Computed values

According to TASK, tetragonal SnRaLiNaTe4 [I-4, #82] has a computed bandgap of 1.74 eV.

According to HSE06, orthorhombic Mo3WS6Se2 [Imm2, #44] has a computed bandgap of 1.17 eV.